First-principles data

1. tetragonal Ru2LaBGe2 [P4/mmm]: PBEsol elastic constant C44 71.53 GPa, Drude plasma energy (mean over directions) 3.967 eV, Drude plasma energy (in the basal plane) 3.453 eV, Drude plasma energy (along c) 4.833 eV, resistivity times mean free path, ρλ (mean over directions) 16.13 10⁻¹⁶ Ω m², resistivity times mean free path, ρλ (in the basal plane) 19.69 10⁻¹⁶ Ω m²
2. tetragonal InZn3Ca [I4mm]: r2SCAN (remark: without LO-TO splitting) highest zone-center phonon 182 cm-1